With binary-encounter-Bethe (BEB) theory on G0W0 levels//ωB97X-D3(BJ), we obtain for gaseous ZnMe2(NHMe2) (name: (dimethylamine)dimethylzinc) (remark: not checked against measurements) an ionization rate constant Kiz for Maxwellian electrons at Te = 2 eV of 5.3e-16 m³/s, an ionization rate constant Kiz for Maxwellian electrons at Te = 3 eV of 3.9e-15 m³/s, an ionization rate constant Kiz for Maxwellian electrons at Te = 5 eV of 2.4e-14 m³/s and an ionization rate constant Kiz for Maxwellian electrons at Te = 10 eV of 1.2e-13 m³/s.
Calculations on gaseous Ru(CO)4(NCMe) (name: (acetonitrile)tetracarbonylruthenium) with binary-encounter-Bethe (BEB) theory on G0W0 levels//ωB97X-D3(BJ) (remark: not checked against measurements) yield an ionization rate constant Kiz for Maxwellian electrons at Te = 2 eV of 1.2e-15 m³/s, an ionization rate constant Kiz for Maxwellian electrons at Te = 3 eV of 6.8e-15 m³/s, an ionization rate constant Kiz for Maxwellian electrons at Te = 5 eV of 3.5e-14 m³/s and an ionization rate constant Kiz for Maxwellian electrons at Te = 10 eV of 1.7e-13 m³/s.
With binary-encounter-Bethe (BEB) theory on G0W0 levels//ωB97X-D3(BJ), we obtain for gaseous CMe (name: methylcarbon) (remark: not checked against measurements) an ionization rate constant Kiz for Maxwellian electrons at Te = 2 eV of 1.7e-16 m³/s, an ionization rate constant Kiz for Maxwellian electrons at Te = 3 eV of 1.2e-15 m³/s, an ionization rate constant Kiz for Maxwellian electrons at Te = 5 eV of 7.4e-15 m³/s and an ionization rate constant Kiz for Maxwellian electrons at Te = 10 eV of 3.7e-14 m³/s.
With binary-encounter-Bethe (BEB) theory on G0W0 levels//ωB97X-D3(BJ), we obtain for gaseous Ru(CO)(PF3) (name: carbonyl(trifluorophosphine)ruthenium) (remark: not checked against measurements; a ground state's spin is unsure) an ionization rate constant Kiz for Maxwellian electrons at Te = 2 eV of 9.4e-16 m³/s, an ionization rate constant Kiz for Maxwellian electrons at Te = 3 eV of 5.2e-15 m³/s, an ionization rate constant Kiz for Maxwellian electrons at Te = 5 eV of 2.6e-14 m³/s and an ionization rate constant Kiz for Maxwellian electrons at Te = 10 eV of 1.1e-13 m³/s.
Calculations on gaseous Mo(C4H6)(CO)2 (name: (butadiene)dicarbonylmolybdenum) with binary-encounter-Bethe (BEB) theory on G0W0 levels//ωB97X-D3(BJ) (remark: not checked against measurements) yield an ionization rate constant Kiz for Maxwellian electrons at Te = 2 eV of 1.6e-15 m³/s, an ionization rate constant Kiz for Maxwellian electrons at Te = 3 eV of 8.5e-15 m³/s, an ionization rate constant Kiz for Maxwellian electrons at Te = 5 eV of 4.2e-14 m³/s and an ionization rate constant Kiz for Maxwellian electrons at Te = 10 eV of 1.8e-13 m³/s.
Calculations on gaseous POI2 (name: diiodooxophosphorus) with binary-encounter-Bethe (BEB) theory on G0W0 levels//ωB97X-D3(BJ) (remark: not checked against measurements) yield an ionization rate constant Kiz for Maxwellian electrons at Te = 2 eV of 6.1e-16 m³/s, an ionization rate constant Kiz for Maxwellian electrons at Te = 3 eV of 4.6e-15 m³/s, an ionization rate constant Kiz for Maxwellian electrons at Te = 5 eV of 2.7e-14 m³/s and an ionization rate constant Kiz for Maxwellian electrons at Te = 10 eV of 1.2e-13 m³/s.
Calculations on gaseous ZnMe(CH2tBu) (name: methyl(neopentyl)zinc) with binary-encounter-Bethe (BEB) theory on G0W0 levels//ωB97X-D3(BJ) (remark: not checked against measurements) yield an ionization rate constant Kiz for Maxwellian electrons at Te = 2 eV of 4.8e-16 m³/s, an ionization rate constant Kiz for Maxwellian electrons at Te = 3 eV of 4e-15 m³/s, an ionization rate constant Kiz for Maxwellian electrons at Te = 5 eV of 2.7e-14 m³/s and an ionization rate constant Kiz for Maxwellian electrons at Te = 10 eV of 1.4e-13 m³/s.
With binary-encounter-Bethe (BEB) theory on G0W0 levels//ωB97X-D3(BJ), we obtain for gaseous SnCl(OMe) (name: chloro(methoxo)tin) (remark: not checked against measurements) an ionization rate constant Kiz for Maxwellian electrons at Te = 2 eV of 3.5e-16 m³/s, an ionization rate constant Kiz for Maxwellian electrons at Te = 3 eV of 2.9e-15 m³/s, an ionization rate constant Kiz for Maxwellian electrons at Te = 5 eV of 1.9e-14 m³/s and an ionization rate constant Kiz for Maxwellian electrons at Te = 10 eV of 9.4e-14 m³/s.
Calculations on gaseous ZnMe(GeH3) (name: (germyl)(methyl)zinc) with binary-encounter-Bethe (BEB) theory on G0W0 levels//ωB97X-D3(BJ) (remark: not checked against measurements) yield an ionization rate constant Kiz for Maxwellian electrons at Te = 2 eV of 4.1e-16 m³/s, an ionization rate constant Kiz for Maxwellian electrons at Te = 3 eV of 3.1e-15 m³/s, an ionization rate constant Kiz for Maxwellian electrons at Te = 5 eV of 1.9e-14 m³/s and an ionization rate constant Kiz for Maxwellian electrons at Te = 10 eV of 8.9e-14 m³/s.
Calculations on gaseous MoH2Cl3 (name: trichlorodihydridomolybdenum) with binary-encounter-Bethe (BEB) theory on G0W0 levels//ωB97X-D3(BJ) (remark: not checked against measurements) yield an ionization rate constant Kiz for Maxwellian electrons at Te = 2 eV of 3.7e-16 m³/s, an ionization rate constant Kiz for Maxwellian electrons at Te = 3 eV of 3.3e-15 m³/s, an ionization rate constant Kiz for Maxwellian electrons at Te = 5 eV of 2.3e-14 m³/s and an ionization rate constant Kiz for Maxwellian electrons at Te = 10 eV of 1.2e-13 m³/s.
With binary-encounter-Bethe (BEB) theory on G0W0 levels//ωB97X-D3(BJ), we obtain for gaseous ZnCl2(PMe3) (name: dichloro(trimethylphosphine)zinc) (remark: not checked against measurements) an ionization rate constant Kiz for Maxwellian electrons at Te = 2 eV of 5.5e-16 m³/s, an ionization rate constant Kiz for Maxwellian electrons at Te = 3 eV of 4.6e-15 m³/s, an ionization rate constant Kiz for Maxwellian electrons at Te = 5 eV of 3e-14 m³/s and an ionization rate constant Kiz for Maxwellian electrons at Te = 10 eV of 1.6e-13 m³/s.
Calculations on gaseous LaCl3(PH3) (name: trichloro(phosphine)lanthanum) with binary-encounter-Bethe (BEB) theory on G0W0 levels//ωB97X-D3(BJ) (remark: not checked against measurements) yield an ionization rate constant Kiz for Maxwellian electrons at Te = 2 eV of 5.7e-16 m³/s, an ionization rate constant Kiz for Maxwellian electrons at Te = 3 eV of 5e-15 m³/s, an ionization rate constant Kiz for Maxwellian electrons at Te = 5 eV of 3.3e-14 m³/s and an ionization rate constant Kiz for Maxwellian electrons at Te = 10 eV of 1.6e-13 m³/s.
With binary-encounter-Bethe (BEB) theory on G0W0 levels//ωB97X-D3(BJ), we obtain for gaseous RuF2(NH2) (name: amidodifluororuthenium) (remark: not checked against measurements; a ground state's spin is unsure) an ionization rate constant Kiz for Maxwellian electrons at Te = 2 eV of 2.5e-16 m³/s, an ionization rate constant Kiz for Maxwellian electrons at Te = 3 eV of 2e-15 m³/s, an ionization rate constant Kiz for Maxwellian electrons at Te = 5 eV of 1.3e-14 m³/s and an ionization rate constant Kiz for Maxwellian electrons at Te = 10 eV of 6.8e-14 m³/s.
Calculations on gaseous NiMe2(tmeda) (name: dimethyl(tetramethylethylenediamine)nickel) with binary-encounter-Bethe (BEB) theory on Hartree-Fock orbitals with an ωB97M-V threshold (remark: not checked against measurements) yield an ionization rate constant Kiz for Maxwellian electrons at Te = 2 eV of 1.4e-15 m³/s, an ionization rate constant Kiz for Maxwellian electrons at Te = 3 eV of 7.5e-15 m³/s, an ionization rate constant Kiz for Maxwellian electrons at Te = 5 eV of 3.9e-14 m³/s and an ionization rate constant Kiz for Maxwellian electrons at Te = 10 eV of 1.9e-13 m³/s.
Calculations on gaseous Ti(NEt2)4 (name: tetrakis(diethylamido)titanium) with binary-encounter-Bethe (BEB) theory on G0W0 levels//ωB97X-D3(BJ) (remark: not checked against measurements) yield an ionization rate constant Kiz for Maxwellian electrons at Te = 2 eV of 2.5e-15 m³/s, an ionization rate constant Kiz for Maxwellian electrons at Te = 3 eV of 1.6e-14 m³/s, an ionization rate constant Kiz for Maxwellian electrons at Te = 5 eV of 9.4e-14 m³/s and an ionization rate constant Kiz for Maxwellian electrons at Te = 10 eV of 4.6e-13 m³/s.
With binary-encounter-Bethe (BEB) theory on Hartree-Fock orbitals with an ωB97M-V threshold, we obtain for gaseous Cu(dmae)2 (name: bis(2-dimethylaminoethoxo)copper) (remark: not checked against measurements; its ionization threshold is unsure) an ionization rate constant Kiz for Maxwellian electrons at Te = 2 eV of 6e-16 m³/s, an ionization rate constant Kiz for Maxwellian electrons at Te = 3 eV of 4.7e-15 m³/s, an ionization rate constant Kiz for Maxwellian electrons at Te = 5 eV of 3.1e-14 m³/s and an ionization rate constant Kiz for Maxwellian electrons at Te = 10 eV of 1.8e-13 m³/s.
With binary-encounter-Bethe (BEB) theory on G0W0 levels//ωB97X-D3(BJ), we obtain for gaseous Zn(tBu)2 (name: bis(tert-butyl)zinc) (remark: not checked against measurements) an ionization rate constant Kiz for Maxwellian electrons at Te = 2 eV of 8.1e-16 m³/s, an ionization rate constant Kiz for Maxwellian electrons at Te = 3 eV of 5.9e-15 m³/s, an ionization rate constant Kiz for Maxwellian electrons at Te = 5 eV of 3.7e-14 m³/s and an ionization rate constant Kiz for Maxwellian electrons at Te = 10 eV of 1.9e-13 m³/s.
Calculations on gaseous AlCl(SH) (name: chloro(sulfanyl)aluminium) with binary-encounter-Bethe (BEB) theory on G0W0 levels//ωB97X-D3(BJ) (remark: not checked against measurements) yield an ionization rate constant Kiz for Maxwellian electrons at Te = 2 eV of 4.5e-16 m³/s, an ionization rate constant Kiz for Maxwellian electrons at Te = 3 eV of 3.3e-15 m³/s, an ionization rate constant Kiz for Maxwellian electrons at Te = 5 eV of 2e-14 m³/s and an ionization rate constant Kiz for Maxwellian electrons at Te = 10 eV of 9.1e-14 m³/s.
Calculations on gaseous Ni(C2H4)(CO) (name: carbonyl(ethylene)nickel) with binary-encounter-Bethe (BEB) theory on G0W0 levels//ωB97X-D3(BJ) (remark: not checked against measurements) yield an ionization rate constant Kiz for Maxwellian electrons at Te = 2 eV of 7.5e-16 m³/s, an ionization rate constant Kiz for Maxwellian electrons at Te = 3 eV of 4.2e-15 m³/s, an ionization rate constant Kiz for Maxwellian electrons at Te = 5 eV of 2.1e-14 m³/s and an ionization rate constant Kiz for Maxwellian electrons at Te = 10 eV of 9.4e-14 m³/s.
Calculations on gaseous Al(OH2) (name: aquaaluminium) with binary-encounter-Bethe (BEB) theory on G0W0 levels//ωB97X-D3(BJ) (remark: not checked against measurements; a structure keeps a stray imaginary mode) yield an ionization rate constant Kiz for Maxwellian electrons at Te = 2 eV of 4.2e-15 m³/s, an ionization rate constant Kiz for Maxwellian electrons at Te = 3 eV of 1.4e-14 m³/s, an ionization rate constant Kiz for Maxwellian electrons at Te = 5 eV of 4e-14 m³/s and an ionization rate constant Kiz for Maxwellian electrons at Te = 10 eV of 1.1e-13 m³/s.
With binary-encounter-Bethe (BEB) theory on G0W0 levels//ωB97X-D3(BJ), we obtain for gaseous AlMe(NMe3) (name: methyl(trimethylamine)aluminium) (remark: not checked against measurements) an ionization rate constant Kiz for Maxwellian electrons at Te = 2 eV of 2.4e-15 m³/s, an ionization rate constant Kiz for Maxwellian electrons at Te = 3 eV of 1e-14 m³/s, an ionization rate constant Kiz for Maxwellian electrons at Te = 5 eV of 4.2e-14 m³/s and an ionization rate constant Kiz for Maxwellian electrons at Te = 10 eV of 1.7e-13 m³/s.
Calculations on gaseous MoF3 (name: molybdenum trifluoride) with binary-encounter-Bethe (BEB) theory on Hartree-Fock orbitals with an ωB97M-V threshold (remark: not checked against measurements) yield an ionization rate constant Kiz for Maxwellian electrons at Te = 2 eV of 8.7e-17 m³/s, an ionization rate constant Kiz for Maxwellian electrons at Te = 3 eV of 7.3e-16 m³/s and an ionization rate constant Kiz for Maxwellian electrons at Te = 5 eV of 5.3e-15 m³/s.
With binary-encounter-Bethe (BEB) theory on G0W0 levels//ωB97X-D3(BJ), we obtain for gaseous BiBr3 (name: bismuth tribromide) (remark: not checked against measurements) an ionization rate constant Kiz for Maxwellian electrons at Te = 2 eV of 6.8e-16 m³/s, an ionization rate constant Kiz for Maxwellian electrons at Te = 3 eV of 5.5e-15 m³/s, an ionization rate constant Kiz for Maxwellian electrons at Te = 5 eV of 3.3e-14 m³/s and an ionization rate constant Kiz for Maxwellian electrons at Te = 10 eV of 1.5e-13 m³/s.
With binary-encounter-Bethe (BEB) theory on G0W0 levels//ωB97X-D3(BJ), we obtain for gaseous GaF2Cl (name: chlorodifluorogallium) (remark: not checked against measurements) an ionization rate constant Kiz for Maxwellian electrons at Te = 2 eV of 5e-17 m³/s, an ionization rate constant Kiz for Maxwellian electrons at Te = 3 eV of 6.7e-16 m³/s, an ionization rate constant Kiz for Maxwellian electrons at Te = 5 eV of 6.2e-15 m³/s and an ionization rate constant Kiz for Maxwellian electrons at Te = 10 eV of 4.1e-14 m³/s.
With binary-encounter-Bethe (BEB) theory on G0W0 levels//ωB97X-D3(BJ), we obtain for gaseous HfCl3(OH) (name: trichloro(hydroxo)hafnium) (remark: not checked against measurements) an ionization rate constant Kiz for Maxwellian electrons at Te = 2 eV of 2.4e-16 m³/s, an ionization rate constant Kiz for Maxwellian electrons at Te = 3 eV of 2.6e-15 m³/s, an ionization rate constant Kiz for Maxwellian electrons at Te = 5 eV of 2e-14 m³/s and an ionization rate constant Kiz for Maxwellian electrons at Te = 10 eV of 1.1e-13 m³/s.
With binary-encounter-Bethe (BEB) theory on G0W0 levels//ωB97X-D3(BJ), we obtain for gaseous InMe(OH2) (name: aqua(methyl)indium) (remark: not checked against measurements) an ionization rate constant Kiz for Maxwellian electrons at Te = 2 eV of 1.1e-15 m³/s, an ionization rate constant Kiz for Maxwellian electrons at Te = 3 eV of 5.3e-15 m³/s, an ionization rate constant Kiz for Maxwellian electrons at Te = 5 eV of 2.3e-14 m³/s and an ionization rate constant Kiz for Maxwellian electrons at Te = 10 eV of 9.2e-14 m³/s.
With binary-encounter-Bethe (BEB) theory on G0W0 levels//ωB97X-D3(BJ), we obtain for gaseous Zr(MeCp) (name: (methylcyclopentadienyl)zirconium) (remark: not checked against measurements; a ground state's spin is unsure) an ionization rate constant Kiz for Maxwellian electrons at Te = 2 eV of 5.3e-15 m³/s, an ionization rate constant Kiz for Maxwellian electrons at Te = 3 eV of 2e-14 m³/s, an ionization rate constant Kiz for Maxwellian electrons at Te = 5 eV of 6.9e-14 m³/s and an ionization rate constant Kiz for Maxwellian electrons at Te = 10 eV of 2.3e-13 m³/s.
With binary-encounter-Bethe (BEB) theory on Hartree-Fock orbitals with an ωB97M-V threshold, we obtain for gaseous Mg(EtCp)(NH2) (name: amido(ethylcyclopentadienyl)magnesium) (remark: not checked against measurements) an ionization rate constant Kiz for Maxwellian electrons at Te = 2 eV of 9.4e-16 m³/s, an ionization rate constant Kiz for Maxwellian electrons at Te = 3 eV of 5.9e-15 m³/s, an ionization rate constant Kiz for Maxwellian electrons at Te = 5 eV of 3.2e-14 m³/s and an ionization rate constant Kiz for Maxwellian electrons at Te = 10 eV of 1.5e-13 m³/s.
Calculations on gaseous Zr(NHMe)(NMe2)3 (name: tris(dimethylamido)(methylamido)zirconium) with binary-encounter-Bethe (BEB) theory on Hartree-Fock orbitals with an ωB97M-V threshold (remark: not checked against measurements) yield an ionization rate constant Kiz for Maxwellian electrons at Te = 2 eV of 1.2e-15 m³/s, an ionization rate constant Kiz for Maxwellian electrons at Te = 3 eV of 7.8e-15 m³/s, an ionization rate constant Kiz for Maxwellian electrons at Te = 5 eV of 4.5e-14 m³/s and an ionization rate constant Kiz for Maxwellian electrons at Te = 10 eV of 2.2e-13 m³/s.
Calculations on gaseous Ir(CO)4 (name: tetracarbonyliridium) with binary-encounter-Bethe (BEB) theory on G0W0 levels//ωB97X-D3(BJ) (remark: not checked against measurements) yield an ionization rate constant Kiz for Maxwellian electrons at Te = 2 eV of 7.2e-16 m³/s, an ionization rate constant Kiz for Maxwellian electrons at Te = 3 eV of 4.3e-15 m³/s, an ionization rate constant Kiz for Maxwellian electrons at Te = 5 eV of 2.4e-14 m³/s and an ionization rate constant Kiz for Maxwellian electrons at Te = 10 eV of 1.2e-13 m³/s.
Calculations on gaseous W(CO)5(OH2) (name: aquapentacarbonyltungsten) with binary-encounter-Bethe (BEB) theory on G0W0 levels//ωB97X-D3(BJ) (remark: not checked against measurements) yield an ionization rate constant Kiz for Maxwellian electrons at Te = 2 eV of 1.4e-15 m³/s, an ionization rate constant Kiz for Maxwellian electrons at Te = 3 eV of 7.6e-15 m³/s, an ionization rate constant Kiz for Maxwellian electrons at Te = 5 eV of 3.7e-14 m³/s and an ionization rate constant Kiz for Maxwellian electrons at Te = 10 eV of 1.7e-13 m³/s.
Calculations on gaseous TiI3 (name: titanium triiodide) with binary-encounter-Bethe (BEB) theory on G0W0 levels//ωB97X-D3(BJ) (remark: not checked against measurements) yield an ionization rate constant Kiz for Maxwellian electrons at Te = 2 eV of 1e-15 m³/s, an ionization rate constant Kiz for Maxwellian electrons at Te = 3 eV of 7.6e-15 m³/s, an ionization rate constant Kiz for Maxwellian electrons at Te = 5 eV of 4.2e-14 m³/s and an ionization rate constant Kiz for Maxwellian electrons at Te = 10 eV of 1.8e-13 m³/s.